## trigonal Ca₂Ga₂Se₂S₃ in P3̄m1
HSE06 + spin-orbit coupling results
undoped Seebeck coefficient with scattering by density of states (900 K): -1045 μV/K